With r²SCAN+SOC + Boltzmann transport with a constant relaxation time, we obtain for YIrSi$_3$ [I4mm] (r²SCAN geometry) (remark: the same calculation in r2SCAN missed its lab check on Hall coefficients for a constant mean free path) an ordinary low-field Hall coefficient R$_H$ for B ∥ a at 295 K (negative for electrons) of -0.142 ×10⁻¹⁰ m³/C, an ordinary Hall resistivity per unit field ρ$_H$/B at 295 K for weak B along c (negative for electron-like conduction) of 0.433 ×10⁻¹⁰ m³/C and an ordinary Hall coefficient R$_0$ in the weak-field limit at 295 K, averaged over directions (negative for electron-like carriers) of 0.049 ×10⁻¹⁰ m³/C.